Simulation summary

amorphous In-Ga-Zn oxide (In:Ga:Zn = 3:1:1), In atom (with a share of the trapped electrons; neighbours O at 2.03, 2.10, 2.26 and 2.52 Å; nearest metal In at 2.85 Å; 1.89 Å from the defect) at an O vacancy (charge 0; the missing O was bonded to 4 In; nearest metals In at 1.8 Å, In at 1.9 Å, In at 2.3 Å, In at 2.8 Å and Zn at 3.8 Å) by LAK on r²SCAN geometries (remark: such values missed their lab check, which had only other elements; a learned potential made the glass; the structure isn't a minimum in HSE06; includes a lasting rearrangement of the glass; the sign means little, as η is near 1) → quadrupole coupling C_Q of ¹¹⁵In -270 MHz, field-gradient asymmetry η 0.96
zinc- and silicon-codoped wurtzite AlN, with 16.7% and 16.7% of cation sites occupied, respectively, (0001) film at -2% biaxial strain, one quasi-random Al32Zn8Si8N48 cell, uniform polarization reversal through the layered hexagonal structure by r²SCAN+rVV10 (remark: not checked against measurements) → switching barrier 633.4 meV per formula unit, energy of the reversed state relative to the start, with the dopants left in place 0.2 meV per formula unit, spontaneous polarization (half the charge switched along c) 147.4 μC/cm²